Q: What does HSE12s give for Cu₂BeGeS₄ in I4̄ ((001) plane strained biaxially by -1%)?
A: The calculated smallest direct gap is 2.789 eV and the median energy of the optical transitions is 7.102 eV.

Q: What does HSE06 give for InGeSb in Cm?
A: The calculated band gap is 0.00 eV.

Q: What does rVV10 give for BiAsSe₃ in R3m?
A: The lowest optical phonon at the zone centre (negative if imaginary) is 32.18 cm⁻¹.

Task: estimate the BLYP result for TlNa₂PO₄ in I4̄2m (remark: doubtful: it includes the strain energy of another functional's geometry).
Answer: energy of formation -1.98 eV/atom

Q: What does PET-OMAD-S (machine-learned potential) give for In₃AlAg₆ in Cm (remark: without LO-TO splitting)?
A: The top optical phonon is 217 cm-1.

Task: estimate the r2SCAN result for GaY₃Se₄S₂ in P1 ((001) plane strained biaxially by +3.6%).
Answer: energy relative to the unstrained cell 19.11 meV/atom and mean in-plane stress, positive in tension 3.277 GPa

Task: estimate the r2SCAN result for In2Ga2AlSb5 in C2221 (+1% biaxial strain in the (001) plane).
Answer: calculated band gap 0.31 eV

Q: What does SevenNet-0 (machine-learned potential) give for SrNiPdGe in P-6m2?
A: The shear modulus (Hill average) is 23.22 GPa, the Young's modulus (Hill average) is 62.09 GPa, the elastic constant C11 is 128.7 GPa, the elastic constant C12 is 58.44 GPa, the elastic constant C13 is 37.23 GPa and the elastic constant C33 is 76.96 GPa.